Task: estimate the transition-state theory on ωB97M-V//r2SCAN+rVV10 result for the reaction [C4H9O3P]H* + HfI4 → [C4H9O3P]HfI3* + HI at a full inhibitor layer of butylphosphonic acid (bound by BuPO3H2 + OH* → PC4H10O3* + H2O; 3.4 per nm²), less one molecule per cell, on amorphous SiO<sub>2</sub> with 4.1 OH/nm² (A = 1.45 nm², P = 10 Pa) (remark: not checked against measurements; a chelated product may be lower; from a constrained structure, not a true saddle; one patch of a glass that a learned potential made; the products lie above the transition state; the slab has a lower form; with estimated vibrations).
Answer: common logarithm of the net per-site reaction rate in s⁻¹ at 150 °C, competition from other reactions ignored 2.7, common logarithm of the net per-site reaction rate in s⁻¹ at 250 °C, competition from other reactions ignored 3.9 and common logarithm of the net per-site reaction rate in s⁻¹ at 350 °C, competition from other reactions ignored 3.9

Q: What does HSE06 ΔSCF on r2SCAN geometries give for an O atom (neighbours Ga at 1.87 Å (which has 4 O), Zn at 2.02 Å (3 O), In at 2.06 Å (4 O); 2.64 Å from the defect) at an O vacancy holding one H (charge +1; as H on metal; the missing O was bonded to 2 Ga and 1 Zn; nearest metals Ga at 1.7 Å, Zn at 1.8 Å, Ga at 2.8 Å, Zn at 3.4 Å and Ga at 3.7 Å) in amorphous InGaZnO4 of low density (5.24 g/cm³) (remark: not checked against measurements; a learned potential made the glass; the structure isn't a minimum in HSE06; includes a lasting rearrangement of the glass; without the cell's charged background, about 0.2 eV higher per unit of positive charge)?
A: The O 1s core-level binding energy shift relative to the O average in the defect-free film is 1.09 eV.

Q: What does HSE06 (partly with r2SCAN force constants) + T-matrix and Boltzmann transport give for Nb substituting for Hf (NbHf) in monoclinic hafnium dioxide (space group P2<sub>1</sub>/c) (+1 charge state, 1 × 10²⁰ defects per cm³, excluding phonon scattering by free carriers) (remark: the same calculation in r2SCAN missed its lab check on dopants that give free carriers; the defect's scattering is probably a little low; the host's anharmonic force constants fit less well than usual)?
A: The avg. phonon-defect scattering rate (ΔIFC only, f = 1.5 THz) is 0.29 ns⁻¹, the avg. phonon-defect scattering rate (ΔIFC only, f = 2 THz) is 1.1 ns⁻¹, the avg. phonon-defect scattering rate (ΔIFC only, f = 3 THz) is 8.5 ns⁻¹, the avg. phonon-defect scattering rate (ΔIFC only, f = 4 THz) is 15 ns⁻¹, the avg. phonon-defect scattering rate (ΔIFC only, f = 6 THz) is 20 ns⁻¹ and the avg. phonon-defect scattering rate (ΔIFC only, f = 8 THz) is 33 ns⁻¹.

Q: What does r2SCAN+rVV10 give for a C atom (in C13H17HfO; bonded to H, 2 C and Hf; one of 6 alike) of reacted Hf(MeCp)2Me(OMe) (split into C13H17HfO (on Ru) and CH3 (on Ru)) on clean Ru(0001) surface (adsorbate coverage of 0.63 per nm²) (remark: other products may be lower)?
A: The C–H bond length is 1.08 Å, the lower end of the C–C bond-length range is 1.40 Å, the maximum C–C bond length is 1.43 Å, the C–Hf bond length is 2.51 Å and the vertical distance above the highest heavy atom of the adsorbate-free surface is 4.2 Å.

Q: What does r2SCAN+rVV10 give for a tetragonal KNbO<sub>3</sub>(001) thin film (space group P4mm) with silver (001) top and bottom electrodes shorted together (17 cation planes thick, ending in NbO2, fcc Ag strained to fit the film, abrupt single-domain model, polarity named as it started, planes counted from the interface that the polarization points away from) (remark: not checked against measurements; the film lost most of its polarization as it relaxed)?
A: The polar cation–anion offset (out of plane, cation plane no. 7) is 0.12 Å, the polar cation–anion offset (out of plane, cation plane no. 8) is 0.06 Å, the polar cation–anion offset (out of plane, cation plane no. 9) is 0.05 Å, the polar cation–anion offset (out of plane, cation plane no. 10) is 0.01 Å, the polar cation–anion offset (out of plane, cation plane no. 11) is -0.04 Å and the polar cation–anion offset (out of plane, cation plane no. 12) is -0.05 Å.

Q: What does ωB97X-D3(BJ) give for gaseous Rh(Me-amd)(C2H4)2 (name: (N,N'-dimethylacetamidinato)bis(ethylene)rhodium)?
A: The distance between the central Rh atom and a coordinating N atom is 2.073 Å, the distance between the central Rh atom and a coordinating C atom is 2.112 Å, the C2H4-Rh-C2H4 angle is 97 degrees, the smallest C2H4-Rh-N angle is 99 degrees, the largest C2H4-Rh-N angle is 164 degrees and the N-Rh-N bond angle is 64 deg.

Task: estimate the HSE06 on r2SCAN+rVV10 geometries result for hafnium-doped zinc blende Al<sub>0.75</sub>Sc<sub>0.25</sub>N, 6.25% of cation sites, with vacancy compensation on 2.08% of cation sites (0 GPa, Al<sub>32</sub>Sc<sub>12</sub>Hf<sub>3</sub>N<sub>48</sub> quasirandom supercell, single configuration) (remark: not checked against measurements).
Answer: VBM relative to wurtzite, aligned at the anions 0.27 eV and shift of the conduction band minimum from its wurtzite-phase value, referenced to the anions -0.67 eV

Task: estimate the hybrid DFT (HSE06) result for substitutional vanadium in Si (silicon) (lowest-energy structure taken separately for each charge) (remark: the spin is unsure).
Answer: (0/-) thermodynamic transition level above the valence band edge 0.22 eV, pressure derivative of the (0/-1) level position above the valence-band maximum 6 meV/GPa and pressure coefficient of E<sub>C</sub> − ε(0/-1) -23 meV/GPa